C9H8N2O6 in P-1
functional: r2SCAN+rVV10
elastic constant (C11): 49.3 GPa
elastic constant (C12): 17.1 GPa
elastic constant (C13): 10.0 GPa
elastic constant (C22): 33.1 GPa
elastic constant (C23): 14.9 GPa
elastic constant (C33): 16.7 GPa

Si in P21/m
functional: r2SCAN
elastic constant (C11): 177 GPa
elastic constant (C12): 50.0 GPa
elastic constant (C13): 43.4 GPa
elastic constant (C22): 187 GPa
elastic constant (C23): 38.5 GPa
elastic constant (C33): 200 GPa